Computed values

Calculations on EuGe<sub>2</sub>O<sub>5</sub> [No. 15] with r²SCAN yield an average net Bader charge per Eu atom of 1.72 e, an average net Bader charge per Ge atom of 2.46 e and an average net Bader charge per O atom of -1.33 e.
With r²SCAN, we obtain for Ni<sub>12</sub>GaB<sub>5</sub> [No. 71] a DOS(E<sub>F</sub>) of 0.44 per eV per atom.